Task: estimate the PET-OMAD-S (machine-learned potential) result for Pb<sub>3</sub>Sn (No. 12) (remark: doubtful).
Answer: K<sub>0</sub> 43 GPa

Q: What does PBEsol give for InGa<sub>2</sub>AlO<sub>6</sub> (No. 146) (R3-ordered, unlike-pair fraction 23%)?
A: The ΔE relative to the R3 ordered structure (54% unlike pairs) is 3.216 meV per atom.